DFT results

We ran B3LYP-D4/C-PCM on TS-1 of the aqueous oxidation of the Ga–P bond of Ga(OH)2(H2O)–PH2 (cluster representing GaP) by H2O2 (no further explicit waters, etchant at 1 mol/L, multistep oxidation; at this point: Ga-O forms, Ga-O breaks and H transfer) and found that its Ga(central)–P(leaving) bond length is 2.322 angstrom, its imag. freq. (abs. value) is 700 cm^-1, its length of the forming Ga–O bond is 2.293 angstrom and its angle between the incoming and leaving groups at the reaction center is 97 degrees.